Calculated properties

pyrophanite (manganese titanate) [R-3] by r2SCAN → theoretical gap between filled and empty bands at the mesh's k-points, which can be wider than the band gap (0 if under 0.1 eV) 2.17 eV
Fe2KO3 [C2/m] by r2SCAN → theoretical gap between filled and empty bands at the mesh's k-points, which can be wider than the band gap (0 if under 0.1 eV) 0.00 eV
PbCoBO4 [Pnma] by r2SCAN → theoretical gap between filled and empty bands at the mesh's k-points, which can be wider than the band gap (0 if under 0.1 eV) 1.11 eV
MgMn6Ge6 [P6/mmm] by PBE → theoretical gap between filled and empty bands at the mesh's k-points, which can be wider than the band gap (0 if under 0.1 eV) 0.00 eV